PBE gives MgRh7H2 [P4/mmm] (element: H) a hull distance of the fully H-depleted structure of 24 meV/atom.